Calculated properties

When Sr5Al5Sb (P-6m2) is calculated with r2SCAN, the Sr 4d PDOS at E_F (states/eV/Sr atom) is 0.081, the Al 3p PDOS at E_F (states/eV/Al atom) is 0.084, the Sb 5s PDOS at E_F (states/eV/Sb atom) is 0.009 and the Sb 5p PDOS at E_F (states/eV/Sb atom) is 0.021.

We ran r2SCAN on MnAl (Pnma) and found that its electron occupation of the 3d subshell per manganese atom is 5.8, its occupied Mn 3d band center relative to the Fermi level is -2.48 eV, its electron occupation of the 3p subshell per aluminum atom is 2.5 and its occupied Al 3p band center relative to the Fermi level is -3.76 eV.

We ran r2SCAN+rVV10 on C12H14CoN4O4S2 (P-1) and found that its computed direct gap E_g^dir is 1.63 eV.

We ran r2SCAN + SOC on RbNaZn2Br6 (C2/c) and found that its VB spin splitting is 0.00 meV, its valence-band spin-splitting constant is 0.00 eV Å, its spin splitting of the conduction band is 0.00 meV and its linear spin-splitting coefficient of the conduction band is 0.00 eV Å.

We ran r2SCAN+rVV10 on In2AlSb3 (I-4m2) and found that its mean Bader basin volume V_Bader of In is 27.0 Å³, its mean Bader basin volume V_Bader of Al is 10.9 Å³ and its mean Bader basin volume V_Bader of Sb is 43.7 Å³.

We ran r2SCAN on Sc4Au3Ge (R-3m) and found that its density of electronic states at ε_F is 0.50 per eV per atom.

When ThBiSb (P4/nmm) is calculated with r2SCAN+rVV10, the (ρλ)_max (worst transport axis) is 39.8 ×10⁻¹⁶ Ω m².

When Y4ZrP5 (I4/mmm) is calculated with r2SCAN, the interband part of Im ε(ω) at a photon energy of 0.5 eV is 11, the interband part of Im ε(ω) at a photon energy of 0.75 eV is 3.9, the interband part of Im ε(ω) at a photon energy of 1 eV is 3.5, the interband part of Im ε(ω) at a photon energy of 1.25 eV is 7.5, the interband part of Im ε(ω) at a photon energy of 1.5 eV is 9.0 and the interband part of Im ε(ω) at a photon energy of 2 eV is 11.

We ran r2SCAN shifted to the HSE06 gap on NdMoO4Br (P-1) (remark: 4f levels left out) and found that its photon energy at which the direct absorption coefficient reaches 1 μm⁻¹ is 4.01 eV, its computed blueshift of the absorption onset from the bandgap is 0.95 eV, its photon energy at which the direct absorption coefficient reaches 10 μm⁻¹ is 4.59 eV, its direct absorption coefficient at 589 nm is 0.00 per μm and its ideal solar cell efficiency η (thickness L = 0.5 μm, direct absorption) is 0.5 %.

When IrAsTe (P2_1/c) is calculated with r2SCAN, the shortest Ir–As distance is 2.47 Å and the shortest Ir–Te distance is 2.63 Å.

We ran r2SCAN on ScMnZn11 (C2/m) and found that its density of electronic states at ε_F is 0.23 per eV per atom.

When Nb2O2(Se2O5)(SeO3)2 (Pc) is calculated with r2SCAN, the elastic constant C11 is 94.0 GPa, the elastic constant C12 is 5.4 GPa, the elastic constant C13 is 25.3 GPa, the elastic constant C22 is 67.9 GPa, the elastic constant C23 is 8.7 GPa and the elastic constant C33 is 100 GPa.